When the reaction Rh(acac)3* → Rh(CH3C(O)CHC(CH2)O)(acac)2* + H* on Rh(211) precovered with 5.6 Al per nm² (1.78 nm² cell, acac: acetylacetonate) is calculated with harmonic transition-state theory on rev-vdW-DF2 (remark: this method missed its lab check on clean surfaces' barriers; may be too fast, as any rise to the separated fragments isn't counted), the log10(k1/s⁻¹), forward step, T = 200 °C is 10.1, the log10(k1/s⁻¹), forward step, T = 300 °C is 10.6, the log10(k1/s⁻¹), forward step, T = 400 °C is 11.0 and the common logarithm of the reaction probability per molecule striking the surface from the gas at 300 °C is 0.0.
When the reaction Ti(cyclo[CCHCHCHCHCH])(C6H6)* → Ti(C6H6)* + cyclo[CCHCHCHCHCH]* on Si-terminated TiSi(210) (axes b < c < a) is calculated with harmonic transition-state theory on RPBE//rev-vdW-DF2 (remark: an adsorbate's ring lies on the surface, and has nearly left its metal; the saddle has no imaginary mode on a rigid slab), the log10(k1/s⁻¹), forward step, T = 200 °C is 8.8, the log10(k1/s⁻¹), forward step, T = 300 °C is 9.5 and the log10(k1/s⁻¹), forward step, T = 400 °C is 9.9.
When dissociation of adsorbed Al(CH3)2Cl into adsorbed Al(CH3)Cl and CH3 on the Al-terminated (001) surface of θ-CuAl2 carrying 2.2 1-dimethylamino-2-propoxide (dmap) ligands per nm² (1.83 nm² cell, dmap: 1-dimethylamino-2-propoxide) is calculated with harmonic transition-state theory on rev-vdW-DF2 (remark: this method missed its lab check on clean surfaces' barriers; the surface itself rearranges; the layer rearranges into a higher form than its reference, and a lower one may exist; getting through the layer probably has a higher barrier; may be too fast, as any rise to the separated fragments isn't counted), the log10(k1/s⁻¹), forward step, T = 200 °C is 5.1, the log10(k1/s⁻¹), forward step, T = 300 °C is 6.5, the log10(k1/s⁻¹), forward step, T = 400 °C is 7.4 and the decadic logarithm of the reactive sticking coefficient at 300 °C in the absence of blocking by the layer is -0.7.
When the reaction Ni(CH2CHCH2)(Cp)* → Ni(cyclo[CCHCHCHCH])(CH2CHCH2)* + H* on Si-terminated NiSi2(111) precovered with 2.6 N(CH3)2 per nm² (1.15 nm² cell) is calculated with harmonic transition-state theory on rev-vdW-DF2 (remark: this method missed its lab check on clean surfaces' barriers; may be too fast, as any rise to the separated fragments isn't counted), the log10(k1/s⁻¹), forward step, T = 200 °C is 2.5, the log10(k1/s⁻¹), forward step, T = 300 °C is 4.3, the log10(k1/s⁻¹), forward step, T = 400 °C is 5.6 and the decadic logarithm of the reactive sticking coefficient at 300 °C in the absence of blocking by the layer is -3.6.
We ran harmonic transition-state theory on optB88-vdW//rev-vdW-DF2 on the reaction CH2CCHC* → CH2C* + CHC* on Al-terminated Ni2Al3(10-11) (remark: the same calculation in rev-vdW-DF2 missed its lab check on barriers) and found that its log10(k1/s⁻¹), forward step, T = 200 °C is -3.8, its log10(k1/s⁻¹), forward step, T = 300 °C is -0.8, its log10(k1/s⁻¹), forward step, T = 400 °C is 1.3 and its log10 of the reverse rate coefficient in s⁻¹ per surface site at 300 °C, for unit coverages of the reacting species is -0.6.
When SiH3Cl(ads) → SiH2Cl(ads) + H(ads) on Si-terminated CoSi2(111), iPr-dad-precovered at 0.7 nm⁻² (1.49 nm² cell, iPr-dad: 1,4-diisopropyl-1,4-diazabutadiene) is calculated with harmonic transition-state theory on RPBE//rev-vdW-DF2 (remark: the saddle is mainly another motion than the bond's breaking; DFT didn't follow the whole path; the reactant is unbound in this method, so this means little), the log10(k1/s⁻¹), forward step, T = 200 °C is 8.2, the log10(k1/s⁻¹), forward step, T = 300 °C is 8.9 and the log10(k1/s⁻¹), forward step, T = 400 °C is 9.3.
We ran harmonic transition-state theory on rev-vdW-DF2 on the reaction Ni(CH2CHCH2)2* → Ni(CH2CHCH2)* + CH2CHCH2* on Al/Ni-terminated NiAl(110) precovered with 22.4 Ni per nm² (0.94 nm² cell) (remark: this method missed its lab check on clean surfaces' barriers; the surface itself rearranges; the layer rearranges into a higher form than its reference, and a lower one may exist; an adsorbed state may be short-lived; the barrier may be too high, as the path starts above the reactants' lowest state; the saddle has no imaginary mode on a rigid slab; the saddle is mainly another motion than the bond's breaking; may be too fast, as any rise to the separated fragments isn't counted) and found that its log10(k1/s⁻¹), forward step, T = 200 °C is 7.8, its log10(k1/s⁻¹), forward step, T = 300 °C is 8.6 and its log10(k1/s⁻¹), forward step, T = 400 °C is 9.2.
We ran harmonic transition-state theory on r²SCAN+rVV10//rev-vdW-DF2 on the reaction Ir(hfac)(CO)2* → Ir(CF3C(O)CC(CF3)O)(CO)2* + H* on Ir(111) precovered with 4.3 C2H5 per nm² (1.61 nm² cell, hfac: hexafluoroacetylacetonate) (remark: the same calculation in rev-vdW-DF2 missed its lab check on clean surfaces' barriers; the barrier may be too high, as the path starts above the reactants' lowest state; may be too fast, as any rise to the separated fragments isn't counted) and found that its log10(k1/s⁻¹), forward step, T = 200 °C is -0.4, its log10(k1/s⁻¹), forward step, T = 300 °C is 1.9 and its log10(k1/s⁻¹), forward step, T = 400 °C is 3.5.
When the reaction Hf(N(CH3)2)Cp(NH)* → Hf(N(CH3)2)CpN* + H* on Hf/N-terminated HfN(100) is calculated with harmonic transition-state theory on RPBE//rev-vdW-DF2 (remark: the barrier may be too low, as DFT didn't follow the whole path), the log10(k1/s⁻¹), forward step, T = 200 °C is -3.0, the log10(k1/s⁻¹), forward step, T = 300 °C is -0.2, the log10(k1/s⁻¹), forward step, T = 400 °C is 1.8 and the log10 of the reverse rate coefficient in s⁻¹ per surface site at 300 °C, for unit coverages of the reacting species is 1.4.
When the reaction CH3OH* → CH3* + OH* on Ru(10-15) precovered with 1.2 dmpd per nm² (1.69 nm² cell, dmpd: 2,4-dimethylpentadienyl) is calculated with harmonic transition-state theory on rev-vdW-DF2 (remark: this method missed its lab check on clean surfaces' barriers), the log10(k1/s⁻¹), forward step, T = 200 °C is -0.4, the log10(k1/s⁻¹), forward step, T = 300 °C is 2.1, the log10(k1/s⁻¹), forward step, T = 400 °C is 3.8, the log10 of the reverse rate coefficient in s⁻¹ per surface site at 300 °C, for unit coverages of the reacting species is -9.2 and the decadic logarithm of the reactive sticking coefficient at 300 °C in the absence of blocking by the layer is -6.2.
We ran harmonic transition-state theory on optB88-vdW//rev-vdW-DF2 on SiCl4(a) → SiCl3(a) + Cl(a) on Si-terminated NbSi2(10-12) predosed to a coverage of 6.5 Br atoms/nm² (1.53 nm² cell) (remark: the same calculation in rev-vdW-DF2 missed its lab check on clean surfaces' barriers; the surface itself rearranges; the layer rearranges into a higher form than its reference, and a lower one may exist; DFT didn't follow the whole path; may be too fast, as any rise to the separated fragments isn't counted) and found that its log10(k1/s⁻¹), forward step, T = 200 °C is -16.8, its log10(k1/s⁻¹), forward step, T = 300 °C is -11.8, its log10(k1/s⁻¹), forward step, T = 400 °C is -8.2 and its decadic logarithm of the reactive sticking coefficient at 300 °C in the absence of blocking by the layer is -23.6.
We ran harmonic transition-state theory on optB88-vdW//rev-vdW-DF2 on the surface step CHOH* → CH* + OH* on Al-terminated ZrAl3(110) with the D0₂₃ structure (remark: the same calculation in rev-vdW-DF2 missed its lab check on barriers) and found that its log10(k1/s⁻¹), forward step, T = 200 °C is 11.0, its log10(k1/s⁻¹), forward step, T = 300 °C is 11.2, its log10(k1/s⁻¹), forward step, T = 400 °C is 11.4 and its log10 of the reverse rate coefficient in s⁻¹ per surface site at 300 °C, for unit coverages of the reacting species is -8.8.
We ran harmonic transition-state theory on rev-vdW-DF2 on Co(CO)3(NO)* → Co(CO)2(NO)* + CO* on the (100) face of CoSi, Co/Si-terminated, with 5.1 CH3 nm⁻² preadsorbed (1.17 nm² cell) (remark: this method missed its lab check on clean surfaces' barriers; the surface itself rearranges; the layer rearranges into a higher form than its reference, and a lower one may exist; an adsorbed state may be short-lived; the barrier may be too high, as the path starts above the reactants' lowest state; may be too fast, as any rise to the separated fragments isn't counted) and found that its log10(k1/s⁻¹), forward step, T = 200 °C is 3.6, its log10(k1/s⁻¹), forward step, T = 300 °C is 5.1 and its log10(k1/s⁻¹), forward step, T = 400 °C is 6.2.
We ran harmonic transition-state theory on optB88-vdW//rev-vdW-DF2 on the step in which adsorbed RuCl2 and adsorbed H react to give adsorbed RuCl and adsorbed HCl on Al/Ru-terminated RuAl(110) (remark: the same calculation in rev-vdW-DF2 missed its lab check on barriers; the barrier may be too low, as DFT didn't follow the whole path; the saddle is mainly another motion than the bond's breaking) and found that its log10 of the forward rate coefficient in s⁻¹ per surface site at 200 °C, for unit coverages of the reactants is -7.5, its log10 of the forward rate coefficient in s⁻¹ per surface site at 300 °C, for unit coverages of the reactants is -3.7, its log10 of the forward rate coefficient in s⁻¹ per surface site at 400 °C, for unit coverages of the reactants is -1.0 and its log10 of the reverse rate coefficient in s⁻¹ per surface site at 300 °C, for unit coverages of the reacting species is 6.8.
We ran harmonic transition-state theory on rev-vdW-DF2 on Cl elimination from adsorbed AlCl3 to adsorbed AlCl2 on Al-terminated Al3Ta(110) already carrying 8.6 Cl/nm² (1.4 nm² cell) (remark: this method missed its lab check on clean surfaces' barriers; the surface itself rearranges; the layer rearranges into a higher form than its reference, and a lower one may exist; an adsorbed state may be short-lived; the layer has a lower arrangement that the search missed; the barrier may be far too high, as the path may not begin at the reactant's lowest pose; may include a further rebuilding of the surface; no saddle, and the path may rise further; may be too fast, as any rise to the separated fragments isn't counted) and found that its log10(k1/s⁻¹), forward step, T = 200 °C is -0.5, its log10(k1/s⁻¹), forward step, T = 300 °C is 1.5 and its log10(k1/s⁻¹), forward step, T = 400 °C is 2.9.
When the reaction Al(CH3)* → Al* + CH3* on Al/Ir-terminated IrAl(110) precovered with 9.8 Al per nm² (1.02 nm² cell) is calculated with harmonic transition-state theory on optB88-vdW//rev-vdW-DF2 (remark: the same calculation in rev-vdW-DF2 missed its lab check on clean surfaces' barriers; an adsorbed state may be short-lived; the search may have missed a lower arrangement of the layer), the log10(k1/s⁻¹), forward step, T = 200 °C is 7.6, the log10(k1/s⁻¹), forward step, T = 300 °C is 8.5 and the log10(k1/s⁻¹), forward step, T = 400 °C is 9.1.
When the reaction CH3NH* → CH3N* + H* on Sc/Si-terminated ScSi(010) (axes c < a < b) is calculated with harmonic transition-state theory on optB88-vdW//rev-vdW-DF2 (remark: the same calculation in rev-vdW-DF2 missed its lab check on barriers), the log10(k1/s⁻¹), forward step, T = 200 °C is -2.5, the log10(k1/s⁻¹), forward step, T = 300 °C is 0.1, the log10(k1/s⁻¹), forward step, T = 400 °C is 2.0 and the log10 of the reverse rate coefficient in s⁻¹ per surface site at 300 °C, for unit coverages of the reacting species is 2.6.
We ran harmonic transition-state theory on r²SCAN+rVV10//rev-vdW-DF2 on the reaction TiF4* → TiF3* + F* on Al-terminated γ-TiAl(110) precovered with 8.8 H per nm² (1.37 nm² cell) (remark: the same calculation in rev-vdW-DF2 missed its lab check on clean surfaces' barriers; the slab's lower magnetic state isn't used; may be too fast, as any rise to the separated fragments isn't counted) and found that its log10(k1/s⁻¹), forward step, T = 200 °C is -0.7, its log10(k1/s⁻¹), forward step, T = 300 °C is 1.8, its log10(k1/s⁻¹), forward step, T = 400 °C is 3.5 and its decadic logarithm of the reactive sticking coefficient at 300 °C in the absence of blocking by the layer is 0.0.
When the reaction HCOOH* → COOH* + H* on Mo(321) precovered with 7.2 Cl per nm² (1.11 nm² cell) is calculated with harmonic transition-state theory on r²SCAN+rVV10//rev-vdW-DF2 (remark: the same calculation in rev-vdW-DF2 missed its lab check on clean surfaces' barriers; the layer rearranges into a higher form than its reference, and a lower one may exist; the barrier may be too high, as the path starts above the reactants' lowest state), the log10(k1/s⁻¹), forward step, T = 200 °C is 6.1, the log10(k1/s⁻¹), forward step, T = 300 °C is 7.3 and the log10(k1/s⁻¹), forward step, T = 400 °C is 8.1.
When Si2Cl6(ads) → SiCl2SiCl3(ads) + Cl(ads) on TiSi2(111) (C54 phase, Si termination, Br precoverage 8.8 nm⁻²) (1.36 nm² cell) is calculated with harmonic transition-state theory on r²SCAN+rVV10//rev-vdW-DF2 (remark: the same calculation in rev-vdW-DF2 missed its lab check on clean surfaces' barriers; the surface itself rearranges; the layer rearranges into a lower form than its reference; the layer has a lower arrangement that the search missed; the barrier may be too high, as the path starts above the reactants' lowest state; counts from the reactant's rearranged layer; the top may be too high, as its layer is in a higher form than the reactant's; the search may have missed a lower arrangement of the layer; may include a further rebuilding of the surface; the layer is metastable; the barrier may be too low, as DFT didn't follow the whole path; may be too fast, as any rise to the separated fragments isn't counted), the log10(k1/s⁻¹), forward step, T = 200 °C is -23.3, the log10(k1/s⁻¹), forward step, T = 300 °C is -17.0 and the log10(k1/s⁻¹), forward step, T = 400 °C is -12.5.
We ran harmonic transition-state theory on r²SCAN+rVV10//rev-vdW-DF2 on dissociation of adsorbed SiCl2N(CH3)2 into SiClN(CH3)2* and Cl* on Si-terminated Mo5Si3(110) (remark: the same calculation in rev-vdW-DF2 missed its lab check on barriers) and found that its log10(k1/s⁻¹), forward step, T = 200 °C is 7.8, its log10(k1/s⁻¹), forward step, T = 300 °C is 8.8, its log10(k1/s⁻¹), forward step, T = 400 °C is 9.4 and its log10 of the reverse rate coefficient in s⁻¹ per surface site at 300 °C, for unit coverages of the reacting species is 2.4.
We ran harmonic transition-state theory on rev-vdW-DF2 on WO2Cl2* → WO2Cl* + Cl* on the Si-terminated tetragonal WSi2(112) surface with 4.8 CH3/nm² preadsorbed (1.24 nm² cell) (remark: this method missed its lab check on clean surfaces' barriers; the surface itself rearranges; the layer rearranges into a higher form than its reference, and a lower one may exist; the barrier may be far too high, as the path may not begin at the reactant's lowest pose; the saddle has no imaginary mode on a rigid slab; may be too fast, as any rise to the separated fragments isn't counted) and found that its log10(k1/s⁻¹), forward step, T = 200 °C is 0.2, its log10(k1/s⁻¹), forward step, T = 300 °C is 2.5 and its log10(k1/s⁻¹), forward step, T = 400 °C is 4.0.
We ran harmonic transition-state theory on RPBE//rev-vdW-DF2 on the reaction Ta(CH3)3Cl2* → Ta(CH3)2Cl2* + CH3* on Si-terminated TaSi2(10-12) precovered with 13.8 H per nm² (1.53 nm² cell) (remark: the surface itself rearranges; may be too fast, as any rise to the separated fragments isn't counted; the reactant is unbound in this method, so this means little) and found that its log10(k1/s⁻¹), forward step, T = 200 °C is -3.1, its log10(k1/s⁻¹), forward step, T = 300 °C is -0.6 and its log10(k1/s⁻¹), forward step, T = 400 °C is 1.1.
When SiH2I2(a) → SiHI2(a) + H(a) on Si-terminated Mo3Si(110) predosed to a coverage of 5.9 I atoms/nm² (1.35 nm² cell) is calculated with harmonic transition-state theory on optB88-vdW//rev-vdW-DF2 (remark: the same calculation in rev-vdW-DF2 missed its lab check on clean surfaces' barriers; the layer rearranges into a higher form than its reference, and a lower one may exist), the log10(k1/s⁻¹), forward step, T = 200 °C is -0.2, the log10(k1/s⁻¹), forward step, T = 300 °C is 1.9, the log10(k1/s⁻¹), forward step, T = 400 °C is 3.4 and the log10 of the reverse rate coefficient in s⁻¹ per surface site at 300 °C, for unit coverages of the reacting species is 10.7.